Simulation summary

| Compound | Symmetry | Case | Functional | Electron barrier height Φe from cubic SiC calculated with HSE06 [eV] | Ev(cubic SiC) − Ev at the HSE06 level [eV] | min(CBO, VBO) relative to cubic SiC (HSE06) [eV] |
|---|---|---|---|---|---|---|
| (010) fergusonite LuTaO4 surface | C2/c | against: SiC | band alignment (HSE06, as a correction to r2SCAN) | 1.30 | 2.22 | 1.30 |